With DFT-PBEsol, we obtain for Ba₃Sr₂Nb₄O₁₅ (P3m1) (remark: doubtful: the cell and its end members may not have kept one structure) an energy of mixing from Ba5Nb4O15 and Sr5Nb4O15 in the P-3m1 structure of 7.834 meV/atom.